[r2SCAN molecular dynamics] bare p(2×2)-reconstructed Si0.5Ge0.5(100) surface with buckled dimers, recoil ejection of Ge from the surface, out-of-plane outward kick to Ge, surface bonds 3 Ge-Ge and 1 Ge-Si, 1.50 Å below the highest atom, 1.22 nm² cell, T 0 K (remark: not checked against measurements; it probably has to squeeze past another atom; from the kinematics of one elastic head-on hit from behind, so not a sputtering threshold): incident He ion energy Ei at which T_max reaches the recoil threshold = 47.0 eV, incident Ne ion energy Ei at which T_max reaches the recoil threshold = 13.7 eV, incident Ar ion energy Ei at which T_max reaches the recoil threshold = 10.2 eV, incident Kr ion energy Ei at which T_max reaches the recoil threshold = 9.35 eV, incident Xe ion energy Ei at which T_max reaches the recoil threshold = 10.1 eV, critical electron-beam energy for recoil ejection = 248 keV